Calculated properties

When a Ga atom (bonded to 5 O; to 4 O without the defect; 2.66 Å from the defect) at interstitial H (charge +1; as a hydroxyl; nearest metals Ga at 2.3 Å, In at 2.6 Å, In at 2.6 Å, Ga at 2.7 Å and Ga at 2.7 Å) in a-InGaO (In:Ga = 1:2) is calculated with r2SCAN meta-GGA (remark: such values missed their lab check; a learned potential made the glass), the ⁷¹Ga NMR quadrupolar coupling parameter C_Q is 15.0 MHz and the electric-field-gradient (EFG) asymmetry η is 0.64.

When the Ge_Si–P_Si pair in 4H-SiC [P63mc, hexagonal] (4H, charge +1, sites Si[4 C, 1.89–1.90 Å] and Si[4 C, 1.88–1.89 Å]) is calculated with r2SCAN meta-GGA (remark: such values missed their lab check), the ΔEB(Si 2p) relative to the perfect crystal (initial state, mean of 2 atoms 3.4 Å from the defect centre) is 0.49 eV, the ΔEB(Si 2p) relative to the perfect crystal (initial state, mean of 2 atoms 4.1 Å from the defect centre) is 0.47 eV and the ΔEB(Si 2p) w.r.t. perfect bulk (initial-state approx., 1 atom, 4.6 Å from defect center) is 0.44 eV.

When an O vacancy (charge 0; 5.4 Å into the amorphous SiO2 from the interface at the C face (000-1) of 4H-SiC; nearest its centre are Si at 1.4 Å, Si at 1.4 Å and O at 2.2 Å) in a stack of nitrided SiO2 on the polar faces of 4H-SiC is calculated with PBEsol on HSE06 geometries (remark: atoms' shifts narrowly missed their lab check; one small model of the interface), the defect-induced Si 2p core-level binding energy shift (initial-state approximation, mean of 2 atoms at 1.4 Å from the defect centre) is 0.08 eV, the defect-induced initial-state O 1s core-level shift for one atom 2.2 Å from the defect center is 0.12 eV, the defect-induced initial-state O 1s core-level shift for one atom 2.4 Å from the defect center is 0.12 eV, the defect-induced initial-state O 1s core-level shift for one atom 2.5 Å from the defect center is 0.13 eV, the defect-induced O 1s core-level binding energy shift (initial-state approximation, mean of 2 atoms at 2.6 Å from the defect centre) is -0.02 eV and the defect-induced initial-state O 1s core-level shift for one atom 2.7 Å from the defect center is 0.04 eV.

We ran r2SCAN meta-GGA on an O atom (bonded to 3 In and 1 Ga; 3.43 Å from the defect) at interstitial H (charge -1; as a hydroxyl; nearest metals In at 2.5 Å, In at 2.5 Å, In at 2.8 Å, In at 3.0 Å and In at 3.3 Å) in a-InGaO (In:Ga = 3:1) (remark: not checked against measurements; a learned potential made the glass; it may ionize in a larger cell; metals trap two of the electrons, and in HSE06 such forms are almost never as stable as charge +1; includes a lasting rearrangement of the glass; without the cell's charged background, about 0.2 eV higher per unit of positive charge; with the core hole its sign may differ) and found that its initial-state contribution to the O 1s binding energy shift from the average over O atoms in the defect-free film is 0.14 eV and its O 1s binding energy shift without final-state effects, relative to the same atom in the absence of the defect is -0.29 eV.

We ran ωB97M-V/SMD//B3LYP-D4 on hydrolytic Si–Si scission of SiF3-Si(SiH3)2GeH3, a cluster model for SiGe, in water (associative route in pure H₂O, 3 explicit waters in addition to the reactants) (remark: this method missed its lab check) and found that its electronic energy of the reactant complex relative to the isolated reactants is -28.1 kJ mol⁻¹, its electronic energy ΔE of transition state 1 (hydrogen transfer and Si–O bond formation) referenced to the free reactants is 2.5 kJ mol⁻¹, its electronic energy of the intermediate adduct with respect to the isolated reactants is -47.7 kJ mol⁻¹, its ΔE(TS2) relative to separated reactants, Si-Si bond cleavage with 2 H transfers is 23.8 kJ mol⁻¹ and its relative electronic energy of the product complex (separated reactants set to zero) is -116.9 kJ mol⁻¹.

We ran PBEsol + non-self-consistent spin-orbit coupling on rescaled r²SCAN geometries on a free-standing 0.77 nm diameter [001] nanowire of Al3Hf [I4/mmm] (D022 structure, 24 atoms per repeat, as Al18Hf6, 300 K, current along the wire) (remark: not checked against measurements; partly reconstructed from the ideal cut; functionals differ widely on its moments; its moments gain little, and may vanish with more k-points; very sensitive to the Fermi level) and found that its conductance in the ballistic limit (Fermi energy shifted by -0.2 eV) is 1.84 G₀, its conductance in the ballistic limit (Fermi energy shifted by -0.1 eV) is 2.01 G₀, its conductance in the ballistic limit (Fermi energy shifted by +0.1 eV) is 1.18 G₀ and its conductance in the ballistic limit (Fermi energy shifted by +0.2 eV) is 1.26 G₀.

We ran DD-RSH-CAM on a Ta_Ti center in rhombohedral TiBaO3 [R3m, rhombohedral] (remark: spin-orbit coupling matters here, and is left out; less sure for a partly filled d or f shell; this method missed its lab check) and found that its charge-state transition level (+1/0) referenced to the VBM is 3.73 eV and its charge-state transition level (+1/0) under the CBM is 1.46 eV.

When monoclinic (P21/c) ZrO2 with Tb on 12.5% of the cation sites and compensating vacancies on 3.12% of the O sites (stress-free, one quasi-random Zr28Tb4O62 cell) is calculated with DFT-LDA (remark: not checked against measurements), the ⟨ε∞⟩ is 5.13.